DFT results

ordered Sn$_{0.25}$Si$_{0.25}$Ge$_{0.5}$ (Fmm2), +2% biaxial strain in the (001) plane by GFN1-xTB (tight binding) => mean atomic volume 27 Å3/atom
Fe$_7$Ru (Im$\bar{3}$m) by DFT (PBE) => total magnetic moment per atom 2.1 μB per atom
GeSi5N8 (I-4), +1.5% biaxial strain in the (001) plane by DFT (PBE) => strain along the (001) plane normal -1.554 %
LaYAl$_2$O$_6$ (P4/mmm) by DFT (PBE) => conduction-band effective mass 0.53 mₑ